DFT results

binary-encounter-Bethe (BEB) theory on Hartree-Fock orbitals with an ωB97M-V threshold run on gaseous Ta(NtBu)(OH), name: (tert-butylimido)(hydroxo)tantalum (remark: not checked against measurements; Hartree-Fock's electronic state may differ from DFT's; spin-contaminated) finished: total electron-impact ionization cross section at 50 eV = 18.7 Å², total electron-impact ionization cross section at 70 eV = 19.7 Å², total electron-impact ionization cross section at 100 eV = 19.1 Å², total electron-impact ionization cross section at 200 eV = 15.2 Å², total electron-impact ionization cross section at 500 eV = 8.92 Å², total electron-impact ionization cross section at 1000 eV = 5.42 Å²
binary-encounter-Bethe (BEB) theory on Hartree-Fock orbitals with an ωB97M-V threshold run on gaseous SiH2(NEt2)2, name: bis(diethylamino)silane (BDEAS) (remark: not checked against measurements) finished: total electron-impact ionization cross section at 50 eV = 27.2 Å², total electron-impact ionization cross section at 70 eV = 29.1 Å², total electron-impact ionization cross section at 100 eV = 28.4 Å², total electron-impact ionization cross section at 200 eV = 22.5 Å², total electron-impact ionization cross section at 500 eV = 13.1 Å², total electron-impact ionization cross section at 1000 eV = 7.95 Å²
binary-encounter-Bethe (BEB) theory on Hartree-Fock orbitals with an ωB97M-V threshold run on gaseous Ba(OH), name: hydroxobarium (remark: not checked against measurements; too low, as an outer core shell is left out) finished: total electron-impact ionization cross section at 50 eV = 8.24 Å², total electron-impact ionization cross section at 70 eV = 7.60 Å², total electron-impact ionization cross section at 100 eV = 6.71 Å², total electron-impact ionization cross section at 200 eV = 4.79 Å², total electron-impact ionization cross section at 500 eV = 2.65 Å², total electron-impact ionization cross section at 1000 eV = 1.57 Å²
binary-encounter-Bethe (BEB) theory on Hartree-Fock orbitals with an ωB97M-V threshold run on gaseous TeMe2, name: dimethyltellurium (remark: not checked against measurements) finished: total electron-impact ionization cross section at 50 eV = 11.4 Å², total electron-impact ionization cross section at 70 eV = 11.4 Å², total electron-impact ionization cross section at 100 eV = 10.7 Å², total electron-impact ionization cross section at 200 eV = 7.99 Å², total electron-impact ionization cross section at 500 eV = 4.48 Å², total electron-impact ionization cross section at 1000 eV = 2.67 Å²
binary-encounter-Bethe (BEB) theory on Hartree-Fock orbitals with an ωB97M-V threshold run on gaseous Sb(NH2), name: amidoantimony (remark: not checked against measurements; a ground state's spin is unsure) finished: total electron-impact ionization cross section at 50 eV = 7.50 Å², total electron-impact ionization cross section at 70 eV = 7.46 Å², total electron-impact ionization cross section at 100 eV = 6.92 Å², total electron-impact ionization cross section at 200 eV = 5.15 Å², total electron-impact ionization cross section at 500 eV = 2.88 Å², total electron-impact ionization cross section at 1000 eV = 1.71 Å²
binary-encounter-Bethe (BEB) theory on Hartree-Fock orbitals with an ωB97M-V threshold run on gaseous Mo(OMe)3, name: trimethoxomolybdenum (remark: not checked against measurements; Hartree-Fock's electronic state may differ from DFT's) finished: total electron-impact ionization cross section at 50 eV = 15.5 Å², total electron-impact ionization cross section at 70 eV = 17.0 Å², total electron-impact ionization cross section at 100 eV = 17.1 Å², total electron-impact ionization cross section at 200 eV = 14.2 Å², total electron-impact ionization cross section at 500 eV = 8.67 Å², total electron-impact ionization cross section at 1000 eV = 5.33 Å²
binary-encounter-Bethe (BEB) theory on Hartree-Fock orbitals with an ωB97M-V threshold run on gaseous W(NtBu)2(NMe2), name: bis(tert-butylimido)(dimethylamido)tungsten (remark: not checked against measurements; Hartree-Fock's electronic state may differ from DFT's) finished: total electron-impact ionization cross section at 50 eV = 34.6 Å², total electron-impact ionization cross section at 70 eV = 36.9 Å², total electron-impact ionization cross section at 100 eV = 36.1 Å², total electron-impact ionization cross section at 200 eV = 28.8 Å², total electron-impact ionization cross section at 500 eV = 17.0 Å², total electron-impact ionization cross section at 1000 eV = 10.3 Å²
binary-encounter-Bethe (BEB) theory on Hartree-Fock orbitals with an ωB97M-V threshold run on gaseous ZnMe(NMe2), name: (dimethylamido)(methyl)zinc (remark: not checked against measurements) finished: total electron-impact ionization cross section at 50 eV = 13.0 Å², total electron-impact ionization cross section at 70 eV = 13.9 Å², total electron-impact ionization cross section at 100 eV = 13.7 Å², total electron-impact ionization cross section at 200 eV = 11.2 Å², total electron-impact ionization cross section at 500 eV = 6.86 Å², total electron-impact ionization cross section at 1000 eV = 4.28 Å²
binary-encounter-Bethe (BEB) theory on Hartree-Fock orbitals with an ωB97M-V threshold run on gaseous MoCp2Cl2, name: dichlorobis(cyclopentadienyl)molybdenum (remark: not checked against measurements; Hartree-Fock's electronic state may differ from DFT's) finished: total electron-impact ionization cross section at 50 eV = 31.3 Å², total electron-impact ionization cross section at 70 eV = 32.9 Å², total electron-impact ionization cross section at 100 eV = 31.8 Å², total electron-impact ionization cross section at 200 eV = 25.0 Å², total electron-impact ionization cross section at 500 eV = 14.6 Å², total electron-impact ionization cross section at 1000 eV = 8.82 Å²
binary-encounter-Bethe (BEB) theory on Hartree-Fock orbitals with an ωB97M-V threshold run on gaseous HfBr3, name: hafnium tribromide (remark: not checked against measurements; Hartree-Fock's electronic state may differ from DFT's) finished: total electron-impact ionization cross section at 50 eV = 15.3 Å², total electron-impact ionization cross section at 70 eV = 15.5 Å², total electron-impact ionization cross section at 100 eV = 14.5 Å², total electron-impact ionization cross section at 200 eV = 11.0 Å², total electron-impact ionization cross section at 500 eV = 6.19 Å², total electron-impact ionization cross section at 1000 eV = 3.69 Å²
binary-encounter-Bethe (BEB) theory on Hartree-Fock orbitals with an ωB97M-V threshold run on gaseous Ni(acac), name: (acetylacetonato)nickel (remark: not checked against measurements; Hartree-Fock's electronic state may differ from DFT's) finished: total electron-impact ionization cross section at 50 eV = 13.8 Å², total electron-impact ionization cross section at 70 eV = 15.2 Å², total electron-impact ionization cross section at 100 eV = 15.4 Å², total electron-impact ionization cross section at 200 eV = 13.1 Å², total electron-impact ionization cross section at 500 eV = 8.24 Å², total electron-impact ionization cross section at 1000 eV = 5.17 Å²
binary-encounter-Bethe (BEB) theory on Hartree-Fock orbitals with an ωB97M-V threshold run on gaseous MnBr, name: manganese monobromide (remark: not checked against measurements; Hartree-Fock's electronic state may differ from DFT's) finished: total electron-impact ionization cross section at 50 eV = 8.13 Å², total electron-impact ionization cross section at 70 eV = 8.07 Å², total electron-impact ionization cross section at 100 eV = 7.53 Å², total electron-impact ionization cross section at 200 eV = 5.78 Å², total electron-impact ionization cross section at 500 eV = 3.40 Å², total electron-impact ionization cross section at 1000 eV = 2.08 Å²